Calculated properties

Lu$_{8}$O$_{11}$ (space group P$\bar{1}$) was studied in DFT-HSE06, where its calculated energy gap equals 1.29 eV.
Within DFT-r2SCAN, CuScTi$_{2}$S$_{6}$ (space group Cm) (spin-paired calculation) is found to have a volume per atom of 19.5 Å³/atom.
RaLa24As23 (space group I422) was studied in r2SCAN+rVV10, where its E$_{f}$ equals -1.46 eV per atom.
Within DFT-r2SCAN, NaAg$_{3}$Ge$_{2}$O$_{6}$ (space group P6$_{3}$/mcm) is found to have a modulus of elasticity in shear of 47 GPa and a modulus of elasticity in tension of 125 GPa.
Within DFT-r2SCAN, Ni$_{4}$In$_{2}$RhRuO$_{12}$ (space group R3) is found to have an E$_{f}$ of -1.22 eV per atom.
Within DFT-r2SCAN, ordered Mg$_{0.5}$Zn$_{0.5}$S (space group Pna2$_{1}$) is found to have a K$_{0}$ of 68 GPa.
Pt$_{7}$In$_{16}$ (space group Fm$\bar{3}$m) (spin-paired calculation) was studied in DFT-r2SCAN, where its E$_{f}$ equals -0.54 eV per atom.
Within r2SCAN+rVV10, Sr$_{4}$Sc$_{2}$O$_{6}$Te (space group I4/mmm) is found to have a net spin moment of 0.00 Bohr magnetons per atom.
Within DFT-r2SCAN, LiIn$_{14}$RuO$_{24}$ (space group P$\bar{1}$) (remark: the magnetic order is undecided) is found to have a largest atom-resolved magnetic moment of 1.61 μB, a saturation magnetization of 0.07 T and a magnetic energy difference ΔE = E$_{other}$ − E$_{FM}$ (lowest-energy other order) of -1 meV per magnetic atom.
Within DFT-HSE06, SrMg2N2 (space group P-3m1) is found to have a calculated energy gap of 2.91 eV.
Within DFT-HSE06, GaAl3P4 (space group P21/c) is found to have a calculated energy gap of 2.59 eV.
Within DFT-r2SCAN, Mg$_{16}$Ti$_{15}$OsO$_{48}$ (space group R3) (remark: the magnetic order is undecided) is found to have a net spin moment of 0.03 Bohr magnetons per atom.